Calculations on monolayer h-BN under 3% of biaxial tension with HSE06+D3(BJ)//r²SCAN+rVV10 (remark: a thin slab's edges, which may be those of its other face) yield a valence band maximum relative to the vacuum level of -6.68 eV and a conduction band minimum relative to the vacuum level of -0.94 eV.